Computed values

PET-OMAD-S (machine-learned potential) gives ordered GaP0.875Sb0.125 (I-42m, no. 121) (-0.8% (001) biaxial strain) an E(ε) − E(0) of 0.997 meV per atom and an avg. in-plane stress (+ = tension) of -0.960 GPa. MACE-MPA-0 (machine-learned potential) gives Mo2In2C (P63/mmc) (+2% biaxial strain in the (0001) plane, other dimensions held) an E(ε) − E(0) of 10.41 meV per atom and an avg. in-plane stress (+ = tension) of 4.715 GPa. r2SCAN+rVV10 predicts that Sc2TaFe (Imm2, no. 44) has an enthalpy of formation of 0.09 eV/atom. When Ni (Fm-3m) is measured, the saturation moment per atom is 0.606 μB (fcc, 0 K). r2SCAN+rVV10 gives fcc nickel a net magnetic moment μ of 0.70 μ_B/atom. PBEsol gives CrAl2Mo2C5 (R3m) an enthalpy of formation of 0.18 eV/atom. HSE06 gives Ca2PdCuP2 (P-6m2, no. 187) (+2% (0001) biaxial strain, out-of-plane dimension fixed) a mean density of states in a window of roughly ±0.2 eV centred on EF of 0.147 states/eV per atom. v2-sregTM predicts that PtNi4 (I4/m, no. 87) has a net magnetic moment μ of 0.62 μ_B/atom. PBEsol predicts that RbCs5As2 (P3m1) has a wavenumber of the lowest-lying optical phonon at the Brillouin zone centre (negative if imaginary) of 22.20 cm⁻¹. HSE06 predicts that InBiSe2 (Pm, no. 6) has a theoretical bandgap of 0.00 eV. HSE06+D3 predicts that C2N4O4S3 (C2/c) has a CBM effective mass of 3.04 m0. MACE-MPA-0 (machine-learned potential) gives LaSeBr (Pnma, no. 62) a B0 of 39 GPa. r2SCAN gives Au6Al (R-3, no. 148) (at 20 GPa) (remark: doubtful: two programs disagree under PBEsol) a refractive index at 193 nm of 1.706. HSE06 predicts that Ga5AlP2Sb4 (C2, no. 5) (-0.8% (001) biaxial strain) has a theoretical bandgap of 1.30 eV. PET-OMAD-S+D3(BJ) (machine-learned potential) gives Ga5Al2As5Sb2 (R3m, no. 160) (ε = +4.5% along [0001], all other strain components zero) an E(ε) − E(0) of 17.96 meV per atom and a uniaxial stress (tension positive) of 5.210 GPa. PBEsol predicts that ScCuO3 (R-3c, no. 167) (lattice fixed to that of GdCuO3) has a mean density of states in a window of roughly ±0.2 eV centred on EF of 0.312 states/eV per atom. OFR2 gives NiB4 (R-3m, no. 166) an enthalpy of formation of -0.05 eV/atom.